Computed values

compound  space group  method  E_form [eV per atom]
Cs1 S2 Y1  No. 166  LAK  -2.19